Computed values

Task: estimate the DFT-PBE result for CeCu2Si2 in I4/mmm.
Answer: Ce spin magnetic moment ms 0.36 μ_B
In experiments on it, the ordered moment is 0.1 μB (ThCr2Si2 type, for Ce, A-type, slight Si excess, spin-density wave, approximate).